Computed values

Within GGA-PBEsol, RhHfLiGe [F-43m, #216] is found to have a static dielectric constant of 27.
Cu<sub>2</sub>Rh<sub>3</sub>Ba [P6/mmm, #191] was studied in MACE-MPA-0 (machine-learned potential), where its VRH shear modulus G equals 49.65 GPa, its modulus of elasticity (Hill average) equals 129.5 GPa, its elastic modulus C<sub>11</sub> equals 164.3 GPa, its elastic modulus C<sub>12</sub> equals 78.49 GPa, its elastic modulus C<sub>13</sub> equals 79.38 GPa and its elastic modulus C<sub>33</sub> equals 188.5 GPa.